DFT results

PBEsol on r²SCAN+rVV10 geometries gives perovskite SrTiO₃:Sn (2 Sn_Ti per 8 f.u.) (one quasi-random cell, stress-free, space group Cmc21, pseudocubic axes a ≤ b ≤ c) (remark: this method missed its lab check; its symmetry isn't settled) an optical relative permittivity parallel to a of 5.45, an electronic dielectric constant ε_∞ along b of 5.56 and an optical permittivity ε_∞ along c of 5.56. rev-vdW-DF2//r²SCAN+rVV10 gives the etch step COF2(g) → COF (on 1 Ga and 1 O) + F (on 2 Zn) (COF2 breaking its C-F bond) on unpassivated surface of amorphous InGaZnO₄ (1.16 nm² cell) (remark: not checked against measurements; a higher saddle may lie on the way; one patch of a glass that a learned potential made; the path starts from an adduct; the saddle covers only a later part of the step; the saddle covers only part of the step) an E_a (reverse) of 0.77 eV. ωB97M-V/SMD//B3LYP-D4 with 12 explicit outer waters gives aqueous [Co(H2O2)(O2)(H2O)4]⁺ (octahedral, quintet, ligand bound by 1 O and 1 OH, protonated at O and coordinated O; ligand, in any protonation state: peroxide) (remark: a ligand is largely a radical, so the oxidation state is only formal) a sum of IAO charges on the outer-shell water molecules of 0.39 e. HSE06 (partly with r²SCAN force constants) + T-matrix and Boltzmann transport predicts that In at the Ge position in rutile GeO₂ (#136) (charge -1, no free-carrier scattering, 1e20 defects/cm³) (remark: the same calculation in r2SCAN missed its lab check on dopants that give free carriers; the defect's scattering is probably a little low) has a ⟨τ_ph-def⁻¹⟩ at 1.5 THz (IFC perturbation only) of 0.22 ns⁻¹, a ⟨τ_ph-def⁻¹⟩ at 2 THz (IFC perturbation only) of 0.65 ns⁻¹, a ⟨τ_ph-def⁻¹⟩ at 3 THz (IFC perturbation only) of 4.7 ns⁻¹, a ⟨τ_ph-def⁻¹⟩ at 4 THz (IFC perturbation only) of 67 ns⁻¹, a ⟨τ_ph-def⁻¹⟩ at 6 THz (IFC perturbation only) of 58 ns⁻¹ and a ⟨τ_ph-def⁻¹⟩ at 8 THz (IFC perturbation only) of 79 ns⁻¹. r²SCAN+rVV10 predicts that the reaction InCp → C5H4In* + H* (by C-H scission, with the H going to the surface's N; InCp = (cyclopentadienyl)indium) on bare TiN(100) (1.16 nm² cell) (remark: its electronic state is in doubt) has a d_H-N (new bond, product state) of 1.04 Å. HSE06 (partly with r²SCAN force constants) + T-matrix and Boltzmann transport predicts that Nb at the C position in 3C-SiC (#216) (charge +3, Nb relaxed off the site, like an interstitial beside a vacancy, no free-carrier scattering) (remark: the same calculation in r2SCAN missed its lab check on dopants that give free carriers; the defect's scattering is probably a little low; may not be converged in the phonon mesh) has a critical defect density n_c for a 10% loss of lattice thermal conductivity (LTC) at room temperature of 1.2e+18 per cm³ and a critical defect density n_c for a 50% loss of lattice thermal conductivity (LTC) at room temperature of 2.4e+19 per cm³. LDA gives tetragonal (P42/nmc) ZrO₂ doped with 25 at.% Ge (cation basis) (stress-free, one quasi-random Zr24Ge8O64 cell) (remark: the same calculation in r2SCAN+rVV10 missed its lab check; the monoclinic phase is strongly distorted; the tetragonal cell is distorted, and is tetragonal only on average) an energy relative to the monoclinic phase of -7.8 meV per formula unit. PBEsol gives Cu_Al-V_Al pair in Cu₃Al (#59) (with the a axis shorter than b) (remark: the same calculation in r2SCAN missed its lab check on diffusion in compounds; its lowest form is Cu vacancy plus 2 × Cu on Al's site; a lower path may exist) a c-axis migration barrier of 1.08 eV, a Q∥c (formation plus migration), stoichiometric crystal at 300 °C of 2.82 eV, an E_m (∥ c) from the lowest metastable minimum on the path of 0.88 eV and an activated-state energy for defect transport in the c direction, measured from the unreconstructed structure of 0.82 eV. LC-ωPBE-D3(BJ)/SMD//B3LYP-D4 gives the aqueous cleavage of the Ge-Si bond of GeF3-SiH3 (a cluster model of SiGe) by HF2⁻ (3 further explicit waters, etchant at 1 mol/L, associative path) (remark: this method missed its lab check; the change with temperature is unreliable; ωB97M-V's barriers for Ge and SiGe are far above those from measured etch rates) a decadic logarithm of the Eyring–Polanyi rate per bond in s⁻¹ at 80 °C with etchant at 1 mol dm⁻³ of -9.6. ωB97M-V//ωB97X-D3(BJ) gives the gas-phase dissociation C2F5CH2OH⁻ (in loosely held pieces) → CF3CF2CH2O⁻ + H (parent molecule: 2,2,3,3,3-pentafluoro-1-propanol) (remark: not checked against measurements) a reaction energy for dissociation at 0 K of 2.07 eV. ωB97M-V//ωB97X-D3(BJ) gives the gas-phase dissociation Mo(CO)(PH3)⁻ (rearranged) → Mo(CO)⁻ + PH3 (remark: not checked against measurements; a ground state's spin is unsure; spin-contaminated) a reaction energy for dissociation at 0 K of 2.39 eV. optB88-vdW//rev-vdW-DF2 predicts that CH₃CH₂O* on Ru(0001) at an EtCp precoverage of 1.9 nm⁻² (1.59 nm² cell) (remark: the same calculation in rev-vdW-DF2 missed its lab check on clean surfaces; the clean surface's cell may differ in width) has a change in E_ads with respect to the pristine surface (positive = less strongly bound) of 0.09 eV. PBEsol gives rutile-type TiO₂ with 1 substitutional Y on the Ti sublattice and 1 interstitial Li per 8-formula-unit cell (lowest arrangement found, stress-free, space group P1, the ideal rutile cell's axes a ≤ b) (remark: not checked against measurements) an a-axis lattice constant of 4.743 Å, a cell length b of 4.880 Å, a c lattice parameter of 2.984 Å, a cell volume per formula unit of 34.40 Å3 and a maximum lattice angle deviation from 90° of 5.0 degrees. r²SCAN + Boltzmann transport with a constant mean free path gives LuAgSi (#189) (r2SCAN structure) (remark: not checked against measurements) a transverse orbital magnetoresistance Δρ/ρ at Bλ = 100 T nm (averaged over three axes) of 2.4 %, a transverse orbital magnetoresistance Δρ/ρ at Bλ = 1000 T nm (averaged over three axes) of 90 %, a longitudinal orbital MR (three-axis average, field × mean free path = 100 T nm) of 0.62 % and a longitudinal orbital MR (three-axis average, field × mean free path = 1000 T nm) of 13 %. PBE0-D3(BJ) on a saddle from the learned potential OrbMol-v2 gives RhCl(CO) + Si₂H₆ → Rh(SiH₃)₂Cl(CO) (gas phase, oxidative addition) (remark: not checked against measurements; DFT didn't confirm this saddle) a transition-state electronic energy relative to the separated reactants (triplet path, step 2 of 2) of -43.2 kJ/mol. TASK on r²SCAN geometries gives tetragonal SnO₂ (P42/mnm) with 6.25% of the Sn atoms replaced by P (1.7×10²¹ cm⁻³) (periodic array of neutral dopants, at the undoped r2SCAN lattice, no spin-orbit coupling) (remark: not checked against measurements) a M_rms·V_cell for dopant scattering of electrons (q = 0.82 Å⁻¹, states 1.90 eV from E_c) of 3 eV Å³.